| crystal | symmetry | system | theory | remark | electron work function [eV] |
|---|---|---|---|---|---|
| (001) Mg₆Ga₅Al surface | #71 | 6.4 Å film | r2SCAN | - | 3.72 |
| (010) ZrPdIn₂ surface | #63 | 10.4 Å film | PBEsol | - | 3.96 |
| Sc2Zr3Zn2 | R3m | (11-20) surface, 11.9 Å film | HSE06 | - | 3.80 |
| (100) Rh₅Ge₂Si surface | #55 | 10.7 Å film | r²SCAN+D3(BJ) | - | 4.53 |
| Mg2MnNi3 | P63/mmc | (10-10) surface, 8.4 Å film | r2SCAN | - | 3.92 |
| PtTa₂Se₆ | #12 | two-dimensional structure, 1 layer | mBEEF | doubtful | 5.28 |
| (100) Ti₄CrGa₃ surface | #139 | 8.5 Å film | r2SCAN | - | 4.54 |
| (101̄0) TiNi₂Si₆ surface | #164 | 9.6 Å film | HSEsol | - | 4.99 |
| (112̄0) BaZn surface | #194 | 11.5 Å film | PBEsol | - | 2.74 |
| MoPt2Si2Ge | - | (010) film, about 9 Å thick (on the ordered crystal's own axes), with V for the outermost Si | HSE12s | - | 3.78 |
| YIr2O6 | - | (11-20) film, about 10 Å thick (on the ordered crystal's own axes), with S for the outermost O | r2SCAN | - | 5.71 |
| (001) YbFe₄Ge₂ surface | #136 | 9.4 Å film | r2SCAN | doubtful | 4.22 |